First-principles data

crystal	symmetry	functional	result	observed
hexagonal Mo3TlTe3 (molybdenum thallium telluride)	P6_3/m, no. 176	PBEsol	lattice parameter along the a axis 9.403 Å; lattice parameter c 4.558 Å	a = 9.428, c = 4.583 Å (Tl2Mo6Se6 type, single crystal, X-ray diffraction)
tetragonal ordered TlInI0.5Cl0.5Br	P4mm, no. 99	PBE	lattice parameter along the a axis 4.079 Å; lattice parameter c 8.470 Å; calculated density 5.659 g/cc; average nearest-neighbor distance ⟨dNN⟩ 3.269 Å; average distance d_avg from Cl to the 14 nearest atoms 3.890 Å; average distance d_avg from I to the 14 nearest atoms 3.855 Å	-